| crystal | symmetry | method | result |
|---|---|---|---|
| Mg30MnFeO32 | Pmmm | r2SCAN+U | electron density of states mass 19 m_e; effective density of conduction states at 300 K 2.1e+21 per cm³; distance to the next conduction band of its spin 0.00 eV; distance to the conduction bottom of the other spin 0.10 eV; hole density of states mass 13 m_e; effective density of valence states at 300 K 1.2e+21 per cm³ |
| CaAsO3 | #2 | r2SCAN+SOC | valence spin splitting 0.00 meV; valence spin splitting coefficient α 0.00 eV Å; conduction spin splitting 0.00 meV; conduction spin splitting coefficient α 0.00 eV Å |
| Mn6Ge2CN | #115 | DFT-r2SCAN | electrons per atom (filled shells, C 2p) 3.7; band centre from the Fermi level (filled shells, C 2p) -4.61 eV; electrons per atom (filled shells, N 2p) 4.4; band centre from the Fermi level (filled shells, N 2p) -6.12 eV |
| BaNi5Sn2 | Immm | DFT-r2SCAN | plasma frequency 3.20 eV; rms Fermi velocity 2.71 ×10⁵ m/s; resistivity times mean free path 14.9 ×10⁻¹⁶ Ω m²; lowest plasma frequency 2.93 eV; highest plasma frequency 3.41 eV; resistivity times mean free path along best axis 12.7 ×10⁻¹⁶ Ω m² |
| Ga4CuRh3Y2 | #115 | DFT-r2SCAN | mean Bader charge (Y) 1.78 e; mean Bader charge (Rh) -1.24 e; mean Bader charge (Cu) -0.22 e; mean Bader charge (Ga) 0.09 e |
| Y2AgO2 | I4/mmm | DFT-r2SCAN | unscreened plasma energy of free electrons 3.96 eV; least unscreened plasma energy over polarisations 0.66 eV; lowest plasmon 13.06 eV; sunlight absorbed by an opaque piece 54 %; daylight through a 10 nm film 74 %; width of hyperbolic range 1.59 eV |
| LaPtZnAl2 | P4/nmm | DFT-r2SCAN | interband ε2 (3 eV) 9.9; interband ε2 (5 eV) 8.7 |
| K4TeO5 | #79 | DFT-r2SCAN | electrons per atom (filled shells, O 2p) 5.1; band centre from the valence band top (filled shells, O 2p) -1.72 eV |
| Al2In3Ba3 | #63 | DFT-r2SCAN | mean interband ε2 from 800 to 2500 nm 23 |
| TcLi2I6 | #148 | DFT-HSE06 | calculated least direct gap 1.82 eV |
| ReCs3H8 | #121 | DFT-r2SCAN | field gradient Vzz (Re) 14.7 ×10²¹ V/m²; field gradient's asymmetry (Re) 0.00; quadrupole coupling size (Re) 688 MHz; highest NQR line (Re) 206 MHz |
| Ti8C3N4 | C2/m | DFT-r2SCAN | interband ε2 (0.5 eV) 59; interband ε2 (0.75 eV) 43; interband ε2 (1 eV) 33; interband ε2 (1.25 eV) 24; interband ε2 (1.5 eV) 22; interband ε2 (2 eV) 17 |
| Fe3Sr3SbSi2O14 | #150 | r2SCAN+U | bulk modulus 102 GPa |
| KTlSiSeS2 | C2/m | r2SCAN+rVV10 | electrons per atom (filled shells, K 3p) 6.0; band centre from the valence band top (filled shells, K 3p) -13.51 eV; electrons per atom (filled shells, Tl 6s) 1.9; band centre from the valence band top (filled shells, Tl 6s) -4.04 eV; electrons per atom (filled shells, Tl 6p) 1.0; electrons per atom (filled shells, Si 3p) 2.2 |
| RhNi2Ag2O6 | #12 | r2SCAN+U | resistivity times mean free path along worst axis 58.3 ×10⁻¹⁶ Ω m²; spin polarisation of current 100 % |
| Ca2MgIr3 | P63/mmc | DFT-r2SCAN | absorption of a small sphere in water (400 to 700 nm) 15 μm²/μm³; absorption of a small sphere in water (700 to 1350 nm) 2.9 μm²/μm³ |